At the PBE level, Au1 Br3 Na1 (C2/m, No. 12) shows a lowest zone-center optical phonon frequency (negative if imaginary) of 23.43 cm-1. At the r²SCAN level, PbZr3O4F6 (Fm-3m) (at 12 GPa) shows a lowest zone-center optical phonon frequency (negative if imaginary) of 71.48 cm-1. At the PBE+D3(BJ) level, Mo1 S4 W1 (P-6m2, No. 187) (pressurized to 0.5 GPa) shows a lowest zone-center optical phonon frequency (negative if imaginary) of 35.11 cm-1. At the vdW-DF2 level, K5 Na1 S3 (P-62m, No. 189) shows a lowest zone-center optical phonon frequency (negative if imaginary) of -63.88 cm-1. At the PET-MAD-S 1.6 (machine-learned potential) level, Nb1 P1 (P63/mmc, No. 194) (remark: doubtful: it relaxed to a cell whose proportions differ from the given one's by over 8%) shows a lowest zone-center optical phonon frequency (negative if imaginary) of 119.9 cm-1. At the MACE-MPA-0 (machine-learned potential) level, Bi1 Li1 Pb1 (F-43m, No. 216) shows a lowest zone-center optical phonon frequency (negative if imaginary) of 85.61 cm-1. At the PBEsol level, O3 Pb1 Tl2 (Cmcm, No. 63) shows a lowest zone-center optical phonon frequency (negative if imaginary) of -67.55 cm-1. At the r²SCAN level, Cd3 S1 Se2 (I-4m2, No. 119) shows a lowest zone-center optical phonon frequency (negative if imaginary) of 39.88 cm-1. According to SevenNet-l3i5+D3(BJ) (machine-learned potential), Ba1 Ge2 Hf1 O7 (Imma, No. 74) has a lowest zone-center optical phonon frequency (negative if imaginary) of -120.0 cm-1. At the PBE+D3(BJ) level, In2 Se1 Te1 (R3m, No. 160) shows a lowest zone-center optical phonon frequency (negative if imaginary) of 35.40 cm-1. According to PBE, Ga1 O3 Sc1 (R32, No. 155) ((0001) in-plane biaxial strain of +2.4%) has a lowest zone-center optical phonon frequency (negative if imaginary) of 150.9 cm-1. According to SevenNet-l3i5 (machine-learned potential), As1 Nb1 O6 Pb2 (Pmm2, No. 25) has a lowest zone-center optical phonon frequency (negative if imaginary) of -288.7 cm-1. According to PET-OMat-S (machine-learned potential), NiAs-type ScTe ((0001) in-plane biaxial strain of +1%) has a lowest zone-center optical phonon frequency (negative if imaginary) of 113.8 cm-1. According to PET-OMat-S (machine-learned potential), Ga3 Ni1 Y1 (Cmmm, No. 65) has a lowest zone-center optical phonon frequency (negative if imaginary) of 34.85 cm-1. According to PBE, LiInO2 (I41/amd) (-1% uniaxial strain along [001]) has a lowest zone-center optical phonon frequency (negative if imaginary) of 109.0 cm-1. According to MACE-MPA-0 (machine-learned potential), B1 Cu1 Ga1 S4 (I-4, No. 82) has a lowest zone-center optical phonon frequency (negative if imaginary) of 97.36 cm-1. According to SevenNet-0 (machine-learned potential), an isolated sheet of Bi2 S3 (under an in-plane biaxial strain of +2.4%) has a lowest zone-center optical phonon frequency (negative if imaginary) of 27.83 cm-1. According to MACE-MPA-0 (machine-learned potential), Ga3SbN4 (Cm) has a lowest zone-center optical phonon frequency (negative if imaginary) of 61.00 cm-1. According to MACE-MPA-0 (machine-learned potential), Ni3 Ru2 Zn1 (P4/mmm, No. 123) has a lowest zone-center optical phonon frequency (negative if imaginary) of 52.44 cm-1. According to r²SCAN+D4, Br3 Cl1 K4 (Im-3m, No. 229) has a lowest zone-center optical phonon frequency (negative if imaginary) of 40.92 cm-1, a direction-averaged optical dielectric constant of 2.685, a zero-frequency electronic refractive index (directional average) of 1.639 and a refractive index difference n_e − n_o of 0.000. According to PET-OMAD-S (machine-learned potential), ZrNbCSi (R3m) has a lowest zone-center optical phonon frequency (negative if imaginary) of 151.7 cm-1. According to SevenNet-0 (machine-learned potential), GaAlAsSb (P3m1) (on the lattice of GaAlPSb) has a lowest zone-center optical phonon frequency (negative if imaginary) of 51.65 cm-1. At the LDA level, ReO3-type WO3 shows a lowest zone-center optical phonon frequency (negative if imaginary) of -263.3 cm-1. At the CHGNet 0.3.0 (machine-learned potential) level, Cr1 Hf1 O2 (P321, No. 150) shows a lowest zone-center optical phonon frequency (negative if imaginary) of -152.2 cm-1.